Simulation summary

DFT (PBEsol) gives Ga substituting for Si (site 1 of 2) in keatite (SiO2) [P43212] (1 in 12) a net spin moment of the cell of 1 μB and a largest spin moment on one atom of 0.128 μB.
LAK gives a substitutional calcium impurity at the magnesium site (Ca_Mg) in Mg1 O2 V1 [I41/amd] (1 of 8 replaced) a net spin moment of the cell of 0.000 μB and a largest spin moment on one atom of 2.546 μB.
r2SCAN+D3(BJ) predicts that a substitutional fluorine impurity at the oxygen site (F_O) (5-fold site) in La2 Mg1 O6 Ti1 [C2/m] (1 of 18 replaced) has a net spin moment of the cell of 1 μB and a largest spin moment on one atom of 0.244 μB.
r2SCAN meta-GGA gives a neutral tin vacancy (V_Sn) in Mn1 Na2 Se4 Sn1 [I-4] (32 atoms per supercell) a net spin moment of the cell of 0.000 μB and a largest spin moment on one atom of 3.863 μB.
r2SCAN+rVV10 predicts that a neutral aluminum-on-sulfur antisite defect (Al_S) (site 3 of 3) in Al2S3 (aluminum sulfide) [C2/m] (60 atoms per supercell) has a net spin moment of the cell of 1 μB and a largest spin moment on one atom of 0.164 μB.
MS0 predicts that a substitutional phosphorus impurity at the selenium site (P_Se) (site 1 of 3) in S7 Se3 Sn4 Zr1 [P3m1] (1 of 9 replaced) (remark: doubtful: the moment doesn't fit the electron count, so bands are partly filled on this k-mesh) has a net spin moment of the cell of 0.756 μB and a largest spin moment on one atom of 0.141 μB.
MS1 gives a neutral chromium-on-aluminum antisite defect (Cr_Al) (next to 12 Al) in Al7 Cr1 [Fm-3m] (32 atoms per supercell) (remark: doubtful) a net spin moment of the cell of 14.32 μB.
AM05 predicts that a substitutional titanium impurity at the vanadium site (Ti_V) in cubic zirconium vanadate [Pa-3] (1 of 8 replaced) has a net spin moment of the cell of 0.999 μB and a largest spin moment on one atom of 0.214 μB.